Calculated properties

Formula & Space group & System & Functional & Result \\
\hline
rutile germanium(IV) oxide & P42/mnm & - & HSE06 & O-Ge bond length (2 nearest Ge atoms) 1.88 Å; O–Ge stretching force constant for the 2 nearest Ge neighbors 8.5 eV/Å²; separation between oxygen and its 3rd closest neighbouring germanium atom 1.91 Å; spring constant for stretching between oxygen and the 3rd closest germanium atom 5.4 eV/Å² \\
diamond-cubic germanium & - & substitutional oxygen dopant, q = -1, S = 1/2, O displaced into an interstitial-vacancy-like configuration & r2SCAN & d(O–Ge) for the 2 closest Ge neighboring O or its starting site 1.84 Å; distance r(O–Ge) to the 3rd–4th nearest Ge (counting atoms neighbouring O or its initial position) 2.95 Å \\